The (C(B)–O(N)) defect complex in c-boron nitride (charge +1, spin 1/2, about C3v symmetry, nucleus: B with 4 N at 1.56 Å, 4.84 Å from the atom with the most spin, mean of 3 alike) was studied in DD-PBE0 on HSE06 geometries, where its isotropic ¹¹B hyperfine coupling a equals 1.11 MHz, its axial ¹¹B hyperfine coupling b (A∥ = a + 2b) equals 0.26 MHz, its quadrupole coupling eQVzz/h of ¹¹B equals -0.09 MHz and its net spin on the atom (in its Voronoi cell) equals 0.002 electrons.